First-principles data

At the rev-vdW-DF2 level, the reaction CH3NH* → CH3* + NH* on Al/Rh-terminated RhAl(110) shows a C-N distance in the transition state (breaking bond) of 2.01 Å, a magnitude of the transition state's imaginary frequency (rigid slab) of 587 cm-1, a net Bader charge on the adsorbate in the transition state of -1.10 e and a zero-point correction to the forward barrier of -0.16 eV.

At the rev-vdW-DF2 level, the carbon-depositing step CNH* → NH* + C* on the (110) face of molybdenum shows a C-N distance in the transition state (breaking bond) of 1.84 Å, a magnitude of the transition state's imaginary frequency (rigid slab) of 536 cm-1, a net Bader charge on the adsorbate in the transition state of -1.53 e and a zero-point correction to the forward barrier of -0.06 eV.

According to rev-vdW-DF2, decomposition of adsorbed CH2NH to adsorbed CH2 and adsorbed NH on the Ru(10-11) surface has a C-N distance in the transition state (breaking bond) of 1.96 Å, a magnitude of the transition state's imaginary frequency (rigid slab) of 536 cm-1, a net Bader charge on the adsorbate in the transition state of -0.69 e and a zero-point correction to the forward barrier of -0.06 eV.

At the rev-vdW-DF2 level, the carbon-depositing step CNH2* → NH2* + C* on mixed nickel/silicon-terminated NiSi(111) shows a C-N distance in the transition state (breaking bond) of 2.26 Å, a magnitude of the transition state's imaginary frequency (rigid slab) of 284 cm-1, a net Bader charge on the adsorbate in the transition state of -2.16 e and a zero-point correction to the forward barrier of -0.10 eV.